Simulation summary

[HSE06] nitrogen on the silicon site near the SiO2/silicon(001) interface, 1.5 Å into the Si from interface 2, at a site bonded to 2 O + 2 Si (remark: one site in one model; one charge is only metastable; a nearby site is lower; a lower state of another sort isn't counted; this method missed its lab check): thermodynamic transition level ε(-2/-3) relative to the Si valence band maximum = 1.44 eV, CTL (-2/-3) depth below the Si CBM = -0.32 eV, (-2/-3) charge transition level above the a-SiO2 VBM = 5.30 eV, trap level (-2/-3) below EC of a-SiO2 = 2.17 eV
[HISS] phosphorus on the silicon site near the HfO2/silicon(001) interface, 0.4 Å into the Si from interface 1, the upper (001) face of Si against HfO2 (remark: one site in one model; a metastable level in HSE06; the same calculation in HSE06 missed its lab check): thermodynamic transition level ε(0/-1) relative to the Si valence band maximum = 0.38 eV
[HSE06] an O vacancy with added 2 H near the interface of Si4O5N2 on Si(001), 0.6 Å into the Si from interface 2 (remark: one site in one model; one charge is only metastable; a nearby site is lower; a lower state of another sort isn't counted; this method missed its lab check): thermodynamic transition level ε(+2/0) relative to the Si valence band maximum = -0.15 eV, thermodynamic transition level ε(+1/0) relative to the Si valence band maximum = -0.88 eV
[HISS] vacancy on the Si site with added H near the Si3N4/Si(001) interface, 1.2 Å into the Si from interface 1 (remark: one site in one model; one charge is only metastable; the passivant doesn't stay bonded at the defect; includes a wider rearrangement of the stack; its rebonding leaves an atom further out short of a bond; its depth differs with its charge; the same calculation in HSE06 missed its lab check): thermodynamic transition level ε(+1/-1) relative to the Si valence band maximum = -0.19 eV, thermodynamic transition level ε(0/-1) relative to the Si valence band maximum = -0.76 eV